First-principles data

Q: What does DFT (PBE) give for SnTiSi2O8 (No. 6)?
A: The D_calc is 4.949 g/cm3, the average nearest-neighbor distance is 1.863 Å, the lattice constant a is 4.454 Å, the lattice constant b is 2.907 Å, the c is 9.090 Å and the β (conventional cell) is 90.07 deg.

Task: estimate the DFT (PBEsol) result for ordered AlAs0.75P0.25 (No. 215).
Answer: D_calc 3.398 g/cm3, average nearest-neighbor distance 2.414 Å, lattice constant a 5.622 Å, average bond length from P to its 4 closest atoms 2.392 Å and average bond length from As to its 4 closest atoms 2.449 Å

Q: What does DFT (PBEsol) give for ilmenite CdSnO3 (R-3)?
A: The D_calc is 7.173 g/cm3, the average nearest-neighbor distance is 2.088 Å, the lattice constant a is 5.475 Å, the c is 14.94 Å and the average bond length from Cd to its 6 closest atoms is 2.335 Å.
In experiments on it, a = 5.454, c = 14.968 Å (ilmenite). In experiments on CdSnO3 (perovskite type, Pnma), the density is 7.615 g/cm³ (X-ray cell volume).

Task: estimate the DFT (PBEsol) result for In4AsN3 (P-43m).
Answer: D_calc 6.568 g/cm3, average nearest-neighbor distance 2.251 Å, lattice constant a 5.262 Å and average bond length from N to its 4 closest atoms 2.217 Å

Task: estimate the DFT (PBE) result for ordered Al0.25Ga0.75As (No. 221).
Answer: D_calc 5.728 g/cm3, average nearest-neighbor distance 2.688 Å, lattice constant a 5.376 Å, average bond length from Al to its 6 closest atoms 2.688 Å and average bond length from Ga to its 6 closest atoms 2.688 Å

Q: What does DFT (PBEsol) give for Sn4SrBa3O8 (No. 1)?
A: The D_calc is 6.062 g/cm3, the average nearest-neighbor distance is 2.222 Å, the lattice constant a is 5.191 Å, the lattice constant b is 5.397 Å, the c is 10.79 Å and the average bond length from Ba to its 6 closest atoms is 2.794 Å.

Q: What does r2SCAN meta-GGA give for Ti3HfLa4O14 (No. 166)?
A: The D_calc is 6.305 g/cm3, the average nearest-neighbor distance is 2.072 Å, the lattice constant a is 7.434 Å, the c is 18.19 Å, the average bond length from Ti to its 6 closest atoms is 1.994 Å and the average bond length from Hf to its 6 closest atoms is 2.079 Å.

Q: What does DFT (PBEsol) give for In2Al2Sb3As (No. 35)?
A: The D_calc is 4.986 g/cm3, the average nearest-neighbor distance is 2.616 Å, the lattice constant a is 8.784 Å, the lattice constant b is 8.818 Å, the c is 6.224 Å and the average bond length from In to its 4 closest atoms is 2.760 Å.

Q: What does DFT (PBEsol) give for Ga2AsBr (No. 31)?
A: The D_calc is 4.372 g/cm3, the average nearest-neighbor distance is 2.472 Å, the lattice constant a is 3.967 Å, the lattice constant b is 6.074 Å, the c is 9.276 Å and the average bond length from Br to its 3 closest atoms is 2.668 Å.

Task: estimate the DFT (PBEsol) result for Al7InP4As2Sb2 (Cm).
Answer: D_calc 3.594 g/cm3, average nearest-neighbor distance 2.427 Å, lattice constant a 14.07 Å, lattice constant b 8.121 Å, c 8.126 Å and β (conventional cell) 125.2 deg

Q: What does DFT (PBEsol) give for BiY3O4S2 (No. 38)?
A: The D_calc is 6.065 g/cm3, the average nearest-neighbor distance is 2.387 Å, the lattice constant a is 5.303 Å, the lattice constant b is 5.309 Å, the c is 11.74 Å and the average bond length from S to its 20 closest atoms is 3.417 Å.

Q: What does DFT (PBE) give for Hf3SnO8 (No. 12)?
A: The D_calc is 8.522 g/cm3, the average nearest-neighbor distance is 2.092 Å, the lattice constant a is 9.709 Å, the lattice constant b is 6.467 Å, the c is 4.855 Å and the β (conventional cell) is 90.35 deg.